{"formula": "orthorhombic Co2PtCu3", "sg": "Amm2, no. 38", "xc": "SevenNet-0 (machine-learned potential)", "formation energy [eV per atom]": 0.06}
{"formula": "tetragonal FeMoCoPt", "sg": "P4/mmm, no. 123", "case": "(2+2) SL", "xc": "PBEsol", "formation energy [eV per atom]": -0.12}
{"formula": "ε-TaN", "sg": "P-62m, no. 189", "xc": "SevenNet-0 (machine-learned potential)", "formation energy [eV per atom]": -0.99, "experiment": "TaN (hexagonal): formation enthalpy -251 kJ/mol (298 K)"}
{"formula": "tetragonal Hf2TaNbMn4", "sg": "P4/mmm, no. 123", "case": "(1+1) SL", "xc": "PET-OMat-S (machine-learned potential)", "formation energy [eV per atom]": -0.20}